With DFT-PBEsol, we obtain for Cs₂AgAuS₂ (P6̄m2, #187) (P6̄m2 configuration, 50% heteroatomic pairs) an energy relative to the P-6m2 order with 0% unlike pairs of 3.269 meV/atom.
Calculations on K₂AgAuS₂ (Pmmn, #59) with DFT-HSE06 (remark: doubtful: it includes the strain energy of another functional's geometry) yield an energy relative to the P-6m2 order with 0% unlike pairs of -1.229 meV/atom.
With PET-OMAD-S (machine-learned potential), we obtain for WMoS4 (P-6m2) (P-6m2 order with 50% unlike pairs) (remark: doubtful: it includes the strain energy of another functional's geometry) an energy relative to the P-6m2 order with 0% unlike pairs of -2.397 meV/atom.
With DFT-r2SCAN, we obtain for Ba₂Cu₂BiAs (Pmma, #51) an energy relative to the P-6m2 order with 0% unlike pairs of -12.67 meV/atom.
Calculations on WMoSe₄ (Pm, #6) with SevenNet-0+D3(BJ) (machine-learned potential) yield an energy relative to the P-6m2 order with 0% unlike pairs of 2.263 meV/atom.
Calculations on Cs₂Zn₂SbP (P6̄m2, #187) (P6̄m2 configuration, 50% heteroatomic pairs) with PET-OMAD-S (machine-learned potential) yield an energy relative to the P-6m2 order with 0% unlike pairs of -28.18 meV/atom.